Calculated properties

Hf3C2O [C2/m]; r²SCAN; Hf 5d orbital occupancy per atom: 2.6; centre of gravity of the occupied Hf 5d states with respect to the Fermi energy: -4.33 eV; C 2p orbital occupancy per atom: 3.4; centre of gravity of the occupied C 2p states with respect to the Fermi energy: -4.02 eV; O 2p orbital occupancy per atom: 4.9; centre of gravity of the occupied O 2p states with respect to the Fermi energy: -6.99 eV